{"compound": "ThPtGe (thorium platinum germanide)", "space_group": "#186", "method": "r2SCAN meta-GGA", "atomic volume [Å3/atom]": 22}
{"compound": "K₃TaSe₆ (potassium tantalum selenide)", "space_group": "#111", "method": "r2SCAN meta-GGA", "atomic volume [Å3/atom]": 33}